Q: What does r2SCAN+rVV10 give for a C atom (in C6H20HfN3O3Zr; bonded to 3 H and N; one of 6 alike) of the adsorbed product of the step Hf-O-H* + Zr(NMe2)4 → Hf-O-Zr(NMe2)3* + HNMe2 (earlier: HfCl4 binds at O-H and loses Cl as HCl, then H2O replaces the grafted group's Cl with OH, releasing HCl (three times)) on α-cristobalite SiO2(101) with 4.9 single silanols per nm² (coverage 0.61 per nm²) (remark: the product may have lower forms)?
A: The minimum bond distance r$_{min}$(C–H) is 1.09 Å, the longest C–H bond is 1.10 Å, the carbon–nitrogen bond length is 1.46 Å and the height along the surface normal, measured from the adsorbate-free slab's topmost heavy atom is 2.5 Å.

Task: estimate the r2SCAN+rVV10 result for a C atom (in C2H5; bonded to 3 H and C, and to W of the surface) of reacted GaEt3 (split into C4H10Ga (on W) and C2H5 (on W)) on clean W(110) (coverage 0.88 per nm²) (remark: other products may be lower).
Answer: minimum bond distance r$_{min}$(C–H) 1.09 Å, longest C–H bond 1.15 Å, r(C-C) 1.52 Å, interatomic distance of the C-W bond (adsorbate to substrate) 2.51 Å and height along the surface normal, measured from the adsorbate-free slab's topmost heavy atom 2.6 Å

Q: What does r2SCAN+rVV10 give for a C atom (bonded to 3 H and Ga, and to Al of the surface) of intact adsorbed GaMe3 on clean α-Al$_{2}$O$_{3}$(0001) surface (coverage 0.73 per nm²) (remark: at best metastable, as a reacted form is lower)?
A: The minimum bond distance r$_{min}$(C–H) is 1.09 Å, the longest C–H bond is 1.10 Å, the carbon–gallium bond length is 2.20 Å, the interatomic distance of the C-Al bond (adsorbate to substrate) is 2.10 Å and the height along the surface normal, measured from the adsorbate-free slab's topmost heavy atom is 2.5 Å.

Q: What does r2SCAN+rVV10 give for a C atom (bonded to 3 H and N; one of 8 alike) of intact adsorbed Zr(NMe2)4 on clean Ir(111) (coverage 0.98 per nm²)?
A: The minimum bond distance r$_{min}$(C–H) is 1.09 Å, the longest C–H bond is 1.11 Å, the carbon–nitrogen bond length is 1.47 Å and the height along the surface normal, measured from the adsorbate-free slab's topmost heavy atom is 2.9 Å.